Crystal & Functional & Reaction enthalpy ΔH$_{r}$ (298 K) [kJ mol⁻¹] \\
\hline
SiH$_{2}$Cl$_{2}$ + N$_{2}$H$_{4}$ → SiHCl$_{2}$NHNH$_{2}$ + H$_{2}$ (gas-phase protonolysis) & PW6B95-D3(BJ)//ωB97X-D3(BJ) & -63.1 \\